{"compound": "Cd2SSe", "space_group": "P3m1", "system": "(11-20) surface, 4.3 Å film", "method": "PET-OMAD-S (machine-learned potential)", "surface energy per unit area [J/m^2]": 0.30}
{"compound": "Pt2Pd2GeSi", "space_group": "Cm, no. 8", "system": "Ni replacing Si (next to 4 Pd and 4 Pt), 1 out of 6", "method": "DFT-PBEsol", "a [Å]": 7.121, "b-axis length [Å]": 3.991, "lattice parameter c [Å]": 13.36, "mean distance between the dopant and its 8 nearest neighbours [Å]": 2.485, "relative variation of the volume per atom [%]": -0.298}
{"compound": "Co2Al5", "space_group": "P6_3/mmc, no. 194", "system": "neutral Al-site vacancy (next to 6 Al and 6 Co), in the aluminum-rich limit, using a cell of 28 atoms", "method": "AM05", "remark": "doubtful: it includes the strain energy of another functional's geometry", "defect formation energy [eV]": 2.58}
{"compound": "HfNbCN", "space_group": "P3m1, no. 156", "method": "MACE-MPA-0 (machine-learned potential)", "bulk elastic modulus [GPa]": 270}